Calculated properties

We ran r2SCAN on HSE06 geometries on a ruthenium interstitial defect in α-Al2O3 [R-3c, #167] (charge +1, spin 1/2, about Ci symmetry, nucleus: Al with 6 O at 1.84 to 1.97 Å, 3.67 Å from the atom with the most spin, mean of 2 alike) and found that its Voronoi spin population of the atom is 0.001 electrons. We ran r2SCAN on the nitrogen-nitrogen pair (N_O–N_O) in HfO4Zr [Pc, #7] (polar orthorhombic phase, Hf and Zr in alternate (001) planes, charge +3, at a 3-fold site of O and a 4-fold site of O, C1 symmetry, atom: one of the defect's two N, with 1 N, 2 Hf and 1 Zr as neighbours) and found that its single-atom spring constant k_max along the stiffest direction with all other atoms clamped is 101.2 eV/Å², its intermediate principal value of the onsite force-constant tensor Φii (all other atoms clamped) is 5.31 eV/Å² and its on-site IFC (softest axis, other atoms fixed) is 3.75 eV/Å². We ran PW6B95-D3(BJ)//ωB97X-D3(BJ) on the gas-phase reaction Zr(N(CH3)2)4 + Si(NH2)4 → Zr(N(CH3)2)3(NH2) + Si(NH2)3(N(CH3)2) (second reactant: a molecular model of an amino group; surface modeled: silicon nitride) (remark: not checked against measurements) and found that its ΔH_rxn at 298 K is 9.8 kJ/mol. When the reaction Si-H + NH3 → Si-NH2 + H2 of one molecule with one Si-H bond in amorphous hydrogenated silicon-rich nitride (SiN:H) with 13 atomic percent hydrogen (simulation cell Si52N56H16) (at one 1.49 Å bond picked for a low product, with the attacked Si bonded to 1 H, 2 N and 1 Si, and the leaving H to 1 Si) is calculated with r2SCAN+rVV10 (remark: the glass is a bond-switching model), the ΔZPE of the pre-reaction complex (vs. free molecule + bare glass) is 0.08 eV, the zero-point energy (ZPE) contribution to the transition state energy, referenced to the isolated molecule and the empty glass is -0.03 eV and the ΔE_ZPE for the reaction of the free gas with the empty glass, with the by-product removed to the gas phase is -0.16 eV. When wurtzite ZnO with Cd on 8.33% of the cation sites ((0001) film at +1% biaxial strain, one quasi-random Zn44Cd4O48 cell) is calculated with r2SCAN+rVV10 (remark: the same calculation in HSE06 missed its lab check), the theoretical band-gap energy (counting any defect levels) is 1.05 eV. When an O atom (in C4H11O3P; bonded to H and P; donating an H bond to Cl; one of 2 alike) of reacted BuPO3H2 (bonded to the surface, from which Cl came loose) on chlorine-passivated Si(100)-2×1 surface with a single Cl on every dimer atom (coverage = 0.42/nm2) is calculated with HSE06 ΔSCF on r2SCAN+rVV10 geometries (remark: not checked against measurements; other products may be lower), the core-level O 1s binding-energy shift (relative to O bonded to H and P in gaseous BuPO3H2) is -0.45 eV. When Pd on Ga's site in beta-Ga2O3 [C2/m] (octahedral Ga site, charge +1, no free-carrier scattering, 1e20 defects/cm³, averaged over directions) is calculated with PBEsol (partly with r2SCAN force constants) + T-matrix and Boltzmann transport (remark: the same calculation in r2SCAN missed its lab check on dopants that give free carriers; the defect's scattering is probably a little low), the κL (300 K, defect IFC perturbation only) is 16.0 W m-1 K-1. When an O atom (bonded to 3 Ga; 3.22 Å from the defect) at an O vacancy holding two H (charge 0; as two H on metals; the missing O was bonded to 3 Ga; nearest metals Ga at 1.9 Å, Ga at 2.0 Å, Ga at 2.1 Å, Ga at 3.7 Å and Ga at 3.9 Å) in amorphous In-Ga oxide (In:Ga = 1:5) is calculated with LAK on r2SCAN geometries (remark: such values missed their lab check; a learned potential made the glass), the C_Q(¹⁷O) is 6.46 MHz.